First-principles data

HfO$_2$ [No. 12] / DFT-r2SCAN / bulk modulus K 183 GPa [measured: HfO2 (PbCl2 type, Pnma): bulk modulus 340 GPa]
YSi8O [R-3m] / DFT-r2SCAN / bulk modulus K 101 GPa
Mn2FeC [P21/c] / DFT-r2SCAN / bulk modulus K 115 GPa
Sc$_3$As$_2$Te [No. 194] / DFT-r2SCAN / bulk modulus K 84 GPa